compound  symmetry  functional  spin splitting of the valence band [meV]  linear-in-k valence-band spin-splitting parameter [eV Å]  conduction-band spin splitting [meV]  conduction-band spin-splitting coefficient α [eV Å]
YPSe4  No. 2  r2SCAN with spin–orbit coupling  0.00  0.00  0.00  0.00
RbCuBeSe2  Cmme  r2SCAN with spin–orbit coupling  0.00  0.00  0.00  0.00